compound	symmetry	functional	result
AgPdSrBa	No. 38	OFR2	volume 30 Å³/atom
Al4NbSc	No. 216	r2SCAN	lattice constant a 7.374 Å; density 4.071 g/cm³; mean distance to the nearest neighbour 2.753 Å